| Formula | Space group | Case | Functional | net spin moment [μB/atom] |
|---|---|---|---|---|
| Ni$_{2}$CoPt$_{6}$Zn$_{3}$ | C2/m, monoclinic | keeping the Mg$_{3}$Pt$_{6}$CoNi$_{2}$ lattice | LDA | 0.31 |
| AgNiC$_{4}$N$_{4}$ | Cmcm, orthorhombic | - | HSE06+D3(BJ) | 0.10 |